| Formula | Space group | observed | Functional | Result |
|---|---|---|---|---|
| scandium aluminum carbide (Sc2AlC2) | No. 139 | - | r2SCAN+rVV10 | DOS near E_F (about ±0.2 eV) 0.505 states/eV per atom |
| GaBSb2 | No. 115 | - | DFT-LDA | formation energy per atom 0.26 eV atom⁻¹ |
| Ru-Rh compound Ru2Rh | No. 164 | - | DFT (PBEsol) | bulk modulus 324 GPa |
| CsCl-type YMg | - | shear modulus = 26.8 GPa (Voigt average from measured stiffnesses), C11 = 53.3 GPa, C12 = 36.4 GPa | DFT (PBEsol) | DOS near E_F (about ±0.2 eV) 1.270 states/eV per atom; mean carrier speed at the Fermi energy 2.931 10⁵ m/s; Voigt–Reuss–Hill shear modulus 21.71 GPa; isotropic Young's modulus in the Voigt–Reuss–Hill (VRH) scheme 55.83 GPa; elastic tensor component C11 54.45 GPa; elastic tensor component C12 37.88 GPa |